Calculated properties

Al-terminated NiAl(100) with one Ni atom 4.3 Å below the surface replaced by B
functional: r2SCAN+rVV10 on rescaled rev-vdW-DF2 geometries
remark: the same calculation in rev-vdW-DF2 missed its lab check on pure metals; the clean slab may be magnetic
substitutional formation energy E_f (μ_B from gaseous BH3 minus 3/2 H2, μ_Ni from ferromagnetic solid Ni): 1.90 eV

single Nb-for-Co substitution 0.9 Å under the mixed Co–Si termination of CoSi(100)
functional: RPBE on rescaled rev-vdW-DF2 geometries
remark: the same calculation in rev-vdW-DF2 missed its lab check on pure metals; the clean slab may be magnetic
formation energy of substitutional Nb on the Co site, referenced to solid Nb and ferromagnetic solid Co: 0.80 eV

niobium in place of an tungsten atom in amorphous Ni55W45, sample mean, one value per site
functional: PBEsol on r2SCAN geometries
remark: not checked against measurements; a learned potential made the glass; only 1 site gave a value
formation energy of the substitutional atom, bulk Nb and W references: -0.50 eV

antimony in place of an zirconium atom in amorphous Cu50Zr50, sample mean, one value per site
functional: DFT-r2SCAN
remark: not checked against measurements; a learned potential made the glass; only 1 site gave a value
formation energy of the substitutional atom, bulk Sb and Zr references: -0.48 eV

Ir in place of one Al atom 4.0 Å below the Al-terminated Al3Ta(110) surface
functional: BEEF-vdW on rescaled rev-vdW-DF2 geometries
remark: the same calculation in rev-vdW-DF2 missed its lab check on pure metals
E_f(Ir_Al) with respect to solid Ir and Al: 0.56 eV

single Br-for-Si substitution 5.0 Å under the mixed Si–Ti termination of TiSi(210), axis convention b < c < a
functional: rev-vdW-DF2
remark: this method missed its lab check on pure metals
formation energy of substitutional Br on the Si site relative to HBr(g) − 1/2 H2(g) and Si(s): 2.86 eV

Nb on Ti's site in amorphous Ru50Ti50, mean over sites
functional: DFT-r2SCAN
remark: not checked against measurements; a learned potential made the glass; only 1 site gave a value
formation energy of the substitutional atom, bulk Nb and Ti references: 0.64 eV

H in place of one Si atom in the top plane of the Si-terminated IrSi(011) surface, axes b < a < c, H sits at the side of the vacancy, whose formation is included
functional: r2SCAN+rVV10 on rescaled rev-vdW-DF2 geometries
remark: the same calculation in rev-vdW-DF2 missed its lab check on pure metals
substitutional formation energy of H on the Si site relative to ½ H2(g) and bulk Si: 1.71 eV

Ir in place of one Ni atom 3.8 Å below the Si-terminated NiSi2(111) surface
functional: r2SCAN+rVV10 on rescaled rev-vdW-DF2 geometries
remark: the same calculation in rev-vdW-DF2 missed its lab check on pure metals
formation energy of substitutional Ir on the Ni site, referenced to solid Ir and ferromagnetic solid Ni: -0.70 eV

lithium in place of an iridium atom in amorphous Ir45Ta55, sample mean, one value per site
functional: DFT-r2SCAN
remark: not checked against measurements; a learned potential made the glass; only 2 sites gave a value
formation energy of the substitutional atom, bulk Li and Ir references: 1.27 eV

Sb on Ta's site in amorphous TaB2, mean over sites
functional: DFT-r2SCAN
remark: not checked against measurements; a learned potential made the glass
formation energy of the substitutional atom, bulk Sb and Ta references: 5.49 eV

Nb_Si in RhSi(011) (MnP type, Si termination, depth 2.6 Å), unit cell with b < a < c
functional: RPBE on rescaled rev-vdW-DF2 geometries
remark: the same calculation in rev-vdW-DF2 missed its lab check on pure metals
E_f(Nb_Si) with respect to solid Nb and Si: 1.36 eV

boron in place of an tungsten atom in amorphous W2C, sample mean, one value per site
functional: DFT-r2SCAN
remark: not checked against measurements; a learned potential made the glass
formation energy of the substitutional atom, bulk B and W references: 0.92 eV

Ru_Ti defect at a depth of 1.3 Å in Si-terminated C49-TiSi2(021), axis setting a < c < b
functional: BEEF-vdW on rescaled rev-vdW-DF2 geometries
remark: the same calculation in rev-vdW-DF2 missed its lab check on pure metals; the real surface would probably be partly covered by its own adatoms
E_f(Ru_Ti) with respect to solid Ru and Ti: 0.99 eV
E_seg (vs. equivalent site 4.5 Å deep, negative when this site is preferred): -0.66 eV

substitutional Cu replacing one Ti atom at a depth of 2.2 Å beneath the TiN(100) surface
functional: r2SCAN+rVV10 on rescaled rev-vdW-DF2 geometries
remark: the same calculation in rev-vdW-DF2 missed its lab check on pure metals
E_f(Cu_Ti) with respect to solid Cu and Ti: 4.26 eV
E_seg (vs. equivalent site 4.2 Å deep, negative when this site is preferred): -0.35 eV

potassium in place of an niobium atom in amorphous NbN, sample mean, one value per site
functional: PBEsol on r2SCAN geometries
remark: not checked against measurements; a learned potential made the glass
formation energy of the substitutional atom, bulk K and Nb references: 3.91 eV

Ti(0001) with one top-layer Ti atom replaced by Ge
functional: RPBE on rescaled rev-vdW-DF2 geometries
remark: the same calculation in rev-vdW-DF2 missed its lab check on pure metals; magnetic, but relaxed without spin
E_f(Ge_Ti) with respect to solid Ge and Ti: -2.11 eV
E_seg (vs. equivalent site 4.5 Å deep, negative when this site is preferred): -0.72 eV

substitutional Sc at the Co site 4.1 Å below the Al/Co-terminated CoAl(110) surface
functional: rev-vdW-DF2
remark: this method missed its lab check on pure metals
formation energy of substitutional Sc on the Co site, referenced to solid Sc and ferromagnetic solid Co: 2.09 eV

one Mg atom filling a single Si vacancy in the uppermost plane of the Ni/Si-terminated NiSi (010) facet, unit cell with b < a < c
functional: BEEF-vdW on rescaled rev-vdW-DF2 geometries
remark: the same calculation in rev-vdW-DF2 missed its lab check on pure metals
E_f(Mg_Si) with respect to solid Mg and Si: -0.37 eV
E_seg (vs. equivalent site 5.0 Å deep, negative when this site is preferred): -1.10 eV

yttrium in place of an zirconium atom in amorphous ZrB2, sample mean, one value per site
functional: DFT-r2SCAN
remark: not checked against measurements; a learned potential made the glass
formation energy of the substitutional atom, bulk Y and Zr references: 0.78 eV

Be on Ta's site in amorphous Cu50Ta50, mean over sites
functional: DFT-r2SCAN
remark: not checked against measurements; a learned potential made the glass; only 2 sites gave a value
formation energy of the substitutional atom, bulk Be and Ta references: 0.57 eV

single Ge-for-Co substitution 1.9 Å under the mixed Co–Si termination of CoSi2(110)
functional: rev-vdW-DF2
remark: this method missed its lab check on pure metals; metastable, as a structure with a displaced host atom lies lower
formation energy of substitutional Ge on the Co site, referenced to solid Ge and ferromagnetic solid Co: 2.25 eV
E_seg (vs. equivalent site 3.8 Å deep, negative when this site is preferred): -0.22 eV

zirconium in place of an tantalum atom in amorphous Ta50Si20N30, sample mean, one value per site
functional: DFT-r2SCAN
remark: not checked against measurements; a learned potential made the glass
formation energy of the substitutional atom, bulk Zr and Ta references: -0.84 eV

P on Ta's site in amorphous Ta50C25N25, mean over sites
functional: PBEsol on r2SCAN geometries
remark: not checked against measurements; a learned potential made the glass
formation energy of the substitutional atom, bulk P and Ta references: 2.20 eV

rhenium in place of an copper atom in amorphous Cu50Zr50, sample mean, one value per site
functional: DFT-r2SCAN
remark: not checked against measurements; a learned potential made the glass
formation energy of the substitutional atom, bulk Re and Cu references: 0.23 eV

magnesium in place of an molybdenum atom in amorphous Mo2C, sample mean, one value per site
functional: PBEsol on r2SCAN geometries
remark: not checked against measurements; a learned potential made the glass
formation energy of the substitutional atom, bulk Mg and Mo references: 0.84 eV

B on Ta's site in amorphous TaB2, mean over sites
functional: RPBE on r2SCAN geometries
remark: not checked against measurements; a learned potential made the glass
formation energy of the substitutional atom, bulk B and Ta references: 2.93 eV

Zr in place of one Nb atom 1.2 Å below the Si-terminated NbSi2(10-12) surface
functional: BEEF-vdW on rescaled rev-vdW-DF2 geometries
remark: the same calculation in rev-vdW-DF2 missed its lab check on pure metals
E_f(Zr_Nb) with respect to solid Zr and Nb: -0.23 eV
E_seg (vs. equivalent site 4.1 Å deep, negative when this site is preferred): -0.47 eV

substitutional H at a site 5.2 Å below the Rh(110) surface, including vacancy formation, with H sitting at the side of the vacancy
functional: r2SCAN+rVV10 on rescaled rev-vdW-DF2 geometries
remark: the same calculation in rev-vdW-DF2 missed its lab check on pure metals
substitutional formation energy of H on the Rh site relative to ½ H2(g) and bulk Rh: 1.55 eV

Rh in place of one Si atom in the top plane of the Mo/Si-terminated tetragonal MoSi2(110) surface
functional: rev-vdW-DF2
remark: this method missed its lab check on pure metals
E_f(Rh_Si) with respect to solid Rh and Si: -0.35 eV
E_seg (vs. equivalent site 4.5 Å deep, negative when this site is preferred): -2.80 eV

substitutional As at the Ti site 5.1 Å below the Si/Ti-terminated Ti5Si3(0001) surface, As displaced from the lattice site after relaxation
functional: RPBE on rescaled rev-vdW-DF2 geometries
remark: the same calculation in rev-vdW-DF2 missed its lab check on pure metals
formation energy of substitutional As at the Ti site relative to AsH3(g) − 3/2 H2(g) and Ti(s): 1.49 eV

substitutional Ti at a site 0.7 Å below the Mo(111) surface
functional: BEEF-vdW on rescaled rev-vdW-DF2 geometries
remark: the same calculation in rev-vdW-DF2 missed its lab check on pure metals
E_f(Ti_Mo) with respect to solid Ti and Mo: -0.47 eV
E_seg (vs. equivalent site 5.2 Å deep, negative when this site is preferred): 0.09 eV